Crystal  Space group  System  Method  Density of states within about 0.4 eV of the Fermi energy [states/eV per atom]
NbIr2Rh  P4/mmm  Zr substituting for Nb, 1 in 8  OFR2  0.488